First-principles data

SnPt4Mg5 (space group P4/mmm, tetragonal) by r2SCAN -> N(EF) 0.22 per eV per atom
In3ZnPd3 (space group R-3m, rhombohedral) by r2SCAN -> N(EF) 0.39 per eV per atom